{"formula": "CaCd2C3N6", "sg": "C2/m", "case": "(010) surface, 10.7 Å film", "xc": "DFT-PBEsol", "electron affinity [eV]": 2.8}
{"formula": "ordered Sn0.5Ge0.5O2(010)", "sg": "P2_1/c", "case": "9.8 Å thick", "xc": "DFT-PBE", "electron affinity [eV]": 6.4}
{"formula": "Sn2S3Se", "case": "Ge substituting for Sn (next to 5 S and 1 Se) in a sheet, 1 in 12", "xc": "DFT (LDA)", "electron affinity [eV]": 5.4}
{"formula": "SnPtS4", "sg": "P2/m", "case": "free-standing 2D crystal, 2-layer stack", "xc": "DFT (LDA)", "electron affinity [eV]": 5.1}
{"formula": "MgCd3Te4", "sg": "R3m", "case": "(11-20) surface, 9.2 Å film", "xc": "DFT-PBEsol", "electron affinity [eV]": 3.8}
{"formula": "InGaAlBSb4(010)", "sg": "Cm", "case": "6.4 Å thick", "xc": "DFT (LDA)", "electron affinity [eV]": 5.0}
{"formula": "platinum diselenide (PtSe2)", "case": "In dopant on a Pt site (In_Pt) in a sheet, 14.3% In-doped", "xc": "hybrid DFT (HSE06)", "electron affinity [eV]": 5.8}
{"formula": "CsRbAu2Se2", "case": "(010) film, about 11 Å thick (on the ordered crystal's own axes)", "xc": "DFT-PBEsol", "electron affinity [eV]": 2.6}